ScNbIr2Bi2 (space group Pmn21, #31), at 600 K by r²SCAN => wavenumber below which modes carry 50% of the heat in a polycrystal with 100 nm grains 56 cm⁻¹, wavenumber below which modes carry 90% of the heat in a polycrystal with 100 nm grains 98 cm⁻¹
melilite-type Nd2Be2SiO7, at 600 K by r²SCAN => wavenumber below which modes carry 50% of the heat in a polycrystal with 100 nm grains 77 cm⁻¹, wavenumber below which modes carry 90% of the heat in a polycrystal with 100 nm grains 336 cm⁻¹
Dy3CuSiS7 (space group P63, #173), at 600 K by r²SCAN => wavenumber below which modes carry 50% of the heat in a polycrystal with 100 nm grains 43 cm⁻¹, wavenumber below which modes carry 90% of the heat in a polycrystal with 100 nm grains 113 cm⁻¹
Zr3O3N2 (space group Cmcm), at 600 K by r²SCAN => wavenumber below which modes carry 50% of the heat in a polycrystal with 100 nm grains 96 cm⁻¹, wavenumber below which modes carry 90% of the heat in a polycrystal with 100 nm grains 307 cm⁻¹
BaNi(PO4)2 (space group P-3, #147), at 300 K by r2SCAN+U => wavenumber below which modes carry 50% of the heat in a polycrystal with 100 nm grains 107 cm⁻¹, wavenumber below which modes carry 90% of the heat in a polycrystal with 100 nm grains 390 cm⁻¹
MnGa (space group R-3m, #166), at 600 K by r²SCAN => wavenumber below which modes carry 50% of the heat in a polycrystal with 100 nm grains 50 cm⁻¹, wavenumber below which modes carry 90% of the heat in a polycrystal with 100 nm grains 162 cm⁻¹
CsVF4 (space group P2/c), at 300 K by r2SCAN+U => wavenumber below which modes carry 50% of the heat in a polycrystal with 100 nm grains 131 cm⁻¹, wavenumber below which modes carry 90% of the heat in a polycrystal with 100 nm grains 389 cm⁻¹
AgV2O6 (space group P-1, #2), at 300 K by r²SCAN => wavenumber below which modes carry 50% of the heat in a polycrystal with 100 nm grains 104 cm⁻¹, wavenumber below which modes carry 90% of the heat in a polycrystal with 100 nm grains 384 cm⁻¹
double perovskite NiMnSc2O6, at 600 K by r2SCAN+U => wavenumber below which modes carry 50% of the heat in a polycrystal with 100 nm grains 99 cm⁻¹, wavenumber below which modes carry 90% of the heat in a polycrystal with 100 nm grains 369 cm⁻¹
Sr2CaF6 (space group Immm), at 600 K by r²SCAN => wavenumber below which modes carry 50% of the heat in a polycrystal with 100 nm grains 79 cm⁻¹, wavenumber below which modes carry 90% of the heat in a polycrystal with 100 nm grains 240 cm⁻¹
NaNbO2 (space group P63/mmc, #194), at 300 K by r²SCAN => wavenumber below which modes carry 50% of the heat in a polycrystal with 100 nm grains 173 cm⁻¹, wavenumber below which modes carry 90% of the heat in a polycrystal with 100 nm grains 295 cm⁻¹
ordered GeSe0.875S0.125 (space group P-1, #2), at 600 K by r2SCAN+rVV10 => wavenumber below which modes carry 50% of the heat in a polycrystal with 100 nm grains 43 cm⁻¹, wavenumber below which modes carry 90% of the heat in a polycrystal with 100 nm grains 91 cm⁻¹
BaO3 (space group Aea2, #41), at 300 K by r²SCAN => wavenumber below which modes carry 50% of the heat in a polycrystal with 100 nm grains 55 cm⁻¹, wavenumber below which modes carry 90% of the heat in a polycrystal with 100 nm grains 101 cm⁻¹
Tb3ONSe2 (space group C2/m, #12), at 600 K by r²SCAN => wavenumber below which modes carry 50% of the heat in a polycrystal with 100 nm grains 64 cm⁻¹, wavenumber below which modes carry 90% of the heat in a polycrystal with 100 nm grains 175 cm⁻¹
Y2V2O7 (space group P-1, #2), at 300 K by r2SCAN+U => wavenumber below which modes carry 50% of the heat in a polycrystal with 100 nm grains 72 cm⁻¹, wavenumber below which modes carry 90% of the heat in a polycrystal with 100 nm grains 192 cm⁻¹
SrSbO2Cl (space group Cmcm), at 300 K by r²SCAN => wavenumber below which modes carry 50% of the heat in a polycrystal with 100 nm grains 77 cm⁻¹, wavenumber below which modes carry 90% of the heat in a polycrystal with 100 nm grains 391 cm⁻¹
Sr3AlP3 (space group Pnma, #62), at 600 K by r2SCAN+rVV10 => wavenumber below which modes carry 50% of the heat in a polycrystal with 100 nm grains 58 cm⁻¹, wavenumber below which modes carry 90% of the heat in a polycrystal with 100 nm grains 184 cm⁻¹
Ag2MnInSe4 (space group I-4, #82), at 300 K by r2SCAN+rVV10 => wavenumber below which modes carry 50% of the heat in a polycrystal with 100 nm grains 25 cm⁻¹, wavenumber below which modes carry 90% of the heat in a polycrystal with 100 nm grains 83 cm⁻¹
Y4Zr3O12 (space group P1, #1), at 600 K by r²SCAN => wavenumber below which modes carry 50% of the heat in a polycrystal with 100 nm grains 66 cm⁻¹, wavenumber below which modes carry 90% of the heat in a polycrystal with 100 nm grains 252 cm⁻¹
ZnScAlO4 (space group Imma), at 300 K by r²SCAN => wavenumber below which modes carry 50% of the heat in a polycrystal with 100 nm grains 109 cm⁻¹, wavenumber below which modes carry 90% of the heat in a polycrystal with 100 nm grains 273 cm⁻¹
Be3P2 (beryllium phosphide) (space group P42/nmc, #137), at 600 K by r²SCAN => wavenumber below which modes carry 50% of the heat in a polycrystal with 100 nm grains 127 cm⁻¹, wavenumber below which modes carry 90% of the heat in a polycrystal with 100 nm grains 227 cm⁻¹
ZnGeAsP (space group R3m, #160), at 300 K by r²SCAN => wavenumber below which modes carry 50% of the heat in a polycrystal with 100 nm grains 80 cm⁻¹, wavenumber below which modes carry 90% of the heat in a polycrystal with 100 nm grains 137 cm⁻¹
La3CuSiS7 (space group P63, #173), at 300 K by r²SCAN => wavenumber below which modes carry 50% of the heat in a polycrystal with 100 nm grains 46 cm⁻¹, wavenumber below which modes carry 90% of the heat in a polycrystal with 100 nm grains 121 cm⁻¹
KAgP2O6 (space group P21/c, #14), at 300 K by r²SCAN => wavenumber below which modes carry 50% of the heat in a polycrystal with 100 nm grains 45 cm⁻¹, wavenumber below which modes carry 90% of the heat in a polycrystal with 100 nm grains 692 cm⁻¹
BaSr3S4 (space group P4/mmm), at 600 K by r2SCAN+rVV10 => wavenumber below which modes carry 50% of the heat in a polycrystal with 100 nm grains 69 cm⁻¹, wavenumber below which modes carry 90% of the heat in a polycrystal with 100 nm grains 128 cm⁻¹
TiMnRhSi (space group F-43m, #216), at 300 K by r²SCAN => wavenumber below which modes carry 50% of the heat in a polycrystal with 100 nm grains 153 cm⁻¹, wavenumber below which modes carry 90% of the heat in a polycrystal with 100 nm grains 284 cm⁻¹
Ag2In2SeS3 (space group C2), at 300 K by r2SCAN+rVV10 => wavenumber below which modes carry 50% of the heat in a polycrystal with 100 nm grains 38 cm⁻¹, wavenumber below which modes carry 90% of the heat in a polycrystal with 100 nm grains 95 cm⁻¹
Ga3O3(PO4) (space group R3m, #160), at 600 K by r²SCAN => wavenumber below which modes carry 50% of the heat in a polycrystal with 100 nm grains 82 cm⁻¹, wavenumber below which modes carry 90% of the heat in a polycrystal with 100 nm grains 266 cm⁻¹
Ba2SrB2S6 (space group C2/m), at 300 K by r2SCAN+rVV10 => wavenumber below which modes carry 50% of the heat in a polycrystal with 100 nm grains 40 cm⁻¹, wavenumber below which modes carry 90% of the heat in a polycrystal with 100 nm grains 150 cm⁻¹
BaSr2GaO4F (space group I4/mcm, #140), at 300 K by r²SCAN => wavenumber below which modes carry 50% of the heat in a polycrystal with 100 nm grains 73 cm⁻¹, wavenumber below which modes carry 90% of the heat in a polycrystal with 100 nm grains 253 cm⁻¹
rhombohedral PrZnPO, at 600 K by r²SCAN => wavenumber below which modes carry 50% of the heat in a polycrystal with 100 nm grains 74 cm⁻¹, wavenumber below which modes carry 90% of the heat in a polycrystal with 100 nm grains 138 cm⁻¹
Na2MnGe2Se6 (space group I4/mcm, #140), at 300 K by r2SCAN+rVV10 => wavenumber below which modes carry 50% of the heat in a polycrystal with 100 nm grains 32 cm⁻¹, wavenumber below which modes carry 90% of the heat in a polycrystal with 100 nm grains 118 cm⁻¹